Q: What does r²SCAN give for a neutral Ge vacancy in GeSi2C2Sn (P63mc) (36-atom cell, from the pure elements)?
A: The E_form is 0.54 eV.

Q: What does LDA give for a neutral Br vacancy in CuGaBr4 (I-4) (30-atom cell, from the pure elements) (remark: doubtful: it includes the strain energy of another functional's geometry)?
A: The E_form is 2.96 eV.

Task: estimate the PBEsol result for a neutral tin-on-cadmium antisite (Sn(Cd)) in Pb2CdSnSe4 (P2/m, #10) (32-atom supercell, referenced to the pure elements).
Answer: E_form 0.00 eV

Q: What does PET-OMat-S (machine-learned potential) give for a neutral titanium vacancy defect (Vac(Ti)) (10-fold site) in Ti3Co5 (Pbam, #55) (32-atom supercell, Ti-rich conditions)?
A: The E_form is 2.83 eV.

Task: estimate the r²SCAN+D3(BJ) result for a neutral zinc vacancy defect (Vac(Zn)) (site 1 of 2) in CdHg4Zn3Te8 (Cmm2, #35) (32-atom supercell, referenced to the pure elements) (remark: doubtful: it includes the strain energy of another functional's geometry).
Answer: E_form 2.16 eV

Q: What does HSE06 give for a neutral silver vacancy defect (Vac(Ag)) in AgSb3 (R-3m, #166) (52-atom supercell, Sb-rich conditions) (remark: doubtful: it includes the strain energy of another functional's geometry)?
A: The E_form is 0.87 eV.

Task: estimate the SevenNet-l3i5 (machine-learned potential) result for a neutral palladium self-interstitial (Pd(i)) in Pd6S (P-31c, #163) (42-atom supercell, Pd-rich conditions).
Answer: E_form 2.44 eV

Task: estimate the LDA result for a neutral silicon vacancy defect (Vac(Si)) in Ge11Si (Pm, #6) (48-atom supercell, Si-rich conditions) (remark: doubtful: it includes the strain energy of another functional's geometry).
Answer: E_form 2.78 eV

Q: What does PBEsol give for a neutral selenium vacancy defect (Vac(Se)) (next to 1 Cu, 1 Sc and 2 Zr) in ScCuZrSe4 (Imma, #74) (28-atom supercell, referenced to the pure elements)?
A: The E_form is 3.37 eV.

Q: What does r²SCAN give for a neutral oxygen vacancy defect (Va(O)) (next to 1 V and 1 W) in VNbW2O10 (P4mm, #99) (28-atom supercell, referenced to the pure elements)?
A: The E_form is 3.52 eV.

Task: estimate the PBEsol result for a neutral Al-on-Ag antisite in LiAgAl2S4 (I-42m) (40-atom cell, from the pure elements).
Answer: E_form 2.23 eV

Task: estimate the GAM result for a neutral O vacancy (3-fold site) in LiAlSi2O6 (C222) (40-atom cell, from the pure elements) (remark: doubtful: it includes the strain energy of another functional's geometry).
Answer: E_form 5.64 eV

Task: estimate the r²SCAN+SOC result for a neutral S vacancy in Hg3ZnS4 (P-43m) (32-atom cell, from the pure elements) (remark: doubtful: it includes the strain energy of another functional's geometry).
Answer: E_form 1.71 eV

Q: What does r²SCAN+D3(BJ)-ATM give for a neutral Cd vacancy (site 2 of 2) in CdBiSb (P1) (36-atom cell, from the pure elements)?
A: The E_form is 0.34 eV.

Task: estimate the rSCAN result for a neutral chlorine vacancy defect (Vac(Cl)) in CsSbCl6 (R-3, #148) (32-atom supercell, referenced to the pure elements) (remark: doubtful: it includes the strain energy of another functional's geometry).
Answer: E_form 1.46 eV

Q: What does SOGGA11 give for a neutral carbon interstitial defect (C(i)) in Sc2NiIn (P4/mmm, #123) (32-atom supercell, referenced to the pure elements) (remark: doubtful: it includes the strain energy of another functional's geometry)?
A: The E_form is -0.79 eV.

Q: What does PBEsol give for a neutral arsenic vacancy defect (Vac(As)) in Pd5AuAs (P4/mmm, #123) (28-atom supercell, referenced to the pure elements)?
A: The E_form is 3.23 eV.

Task: estimate the rev-vdW-DF2 result for a neutral selenium vacancy defect (Vac(Se)) (4-fold site) in Co9Se8 (I4/mmm, #139) (34-atom supercell, Se-rich conditions) (remark: doubtful: it includes the strain energy of another functional's geometry).
Answer: E_form 3.46 eV

Q: What does HSE06 give for a neutral nickel self-interstitial (Ni(i)) in Ni2AgTe3 (P-3m1, #164) (36-atom supercell, referenced to the pure elements) (remark: doubtful: it includes the strain energy of another functional's geometry)?
A: The E_form is 0.27 eV.

Q: What does PBEsol give for a neutral Nb vacancy (8-fold site) in Ta3Nb4Fe (P4/mmm) (32-atom cell, from the pure elements)?
A: The E_form is 3.14 eV.

Task: estimate the rVV10 result for a neutral sulfur vacancy defect (Vac(S)) (site 5 of 9) in Hf3Zr2S9Se (P3m1, #156) (45-atom supercell, referenced to the pure elements).
Answer: E_form 3.58 eV

Task: estimate the PBEsol result for a neutral cobalt vacancy defect (Vac(Co)) in Co2GaGe2 (P-3m1, #164) (30-atom supercell, referenced to the pure elements).
Answer: E_form 0.82 eV

Task: estimate the LDA result for a neutral palladium-on-tellurium antisite (Pd(Te)) in Pd2AuTe6 (P-31m, #162) (27-atom supercell, referenced to the pure elements) (remark: doubtful: it includes the strain energy of another functional's geometry).
Answer: E_form 0.99 eV

Q: What does HSE06 give for a neutral sulfur vacancy defect (Vac(S)) (3-fold site) in a sheet of TiSnSSe3 (36-atom supercell, referenced to the pure elements) (remark: doubtful: it includes the strain energy of another functional's geometry)?
A: The E_form is 0.82 eV.

Q: What does optB88-vdW give for a neutral tin vacancy defect (Vac(Sn)) (next to 3 Cu) in Sr3CuSn3 (P-1, #2) (28-atom supercell, referenced to the pure elements) (remark: doubtful: it includes the strain energy of another functional's geometry)?
A: The E_form is 1.52 eV.

Q: What does MS0 give for a neutral nitrogen interstitial defect (N(i)) in Ca3Pd2 (P4/mbm, #127) (30-atom supercell, Pd-rich conditions) (remark: doubtful: it includes the strain energy of another functional's geometry)?
A: The E_form is -1.12 eV.

Q: What does PBEsol give for a neutral hafnium vacancy defect (Vac(Hf)) (next to 8 Zn) in Hf4IrZn3 (Pmmm, #47) (32-atom supercell, referenced to the pure elements)?
A: The E_form is 1.34 eV.

Task: estimate the PBEsol+D3(BJ) result for a neutral gallium-on-indium antisite (Ga(In)) (site 3 of 3) in In3Ga5As8 (Pm, #6) (32-atom supercell, referenced to the pure elements) (remark: doubtful: it includes the strain energy of another functional's geometry).
Answer: E_form -0.12 eV

Q: What does PET-OMAD-S (machine-learned potential) give for a neutral vanadium vacancy defect (Va(V)) (site 2 of 5) in V14MoIr (P4/mmm, #123) (32-atom supercell, referenced to the pure elements)?
A: The E_form is 2.43 eV.

Task: estimate the r²SCAN result for a neutral hydrogen vacancy defect (Vac(H)) (site 4 of 4) in α′-AlH3 (72-atom supercell, Al-rich conditions).
Answer: E_form 1.29 eV

Q: What does PBEsol give for a neutral Ag interstitial in Fr2AgAuCl6 (I4/mmm) (30-atom cell, from the pure elements)?
A: The E_form is 0.94 eV.

Q: What does BLYP give for a neutral oxygen vacancy defect (Vac(O)) in Ti6NO2 (P-31m, #162) (27-atom supercell, referenced to the pure elements) (remark: doubtful: it includes the strain energy of another functional's geometry)?
A: The E_form is 5.71 eV.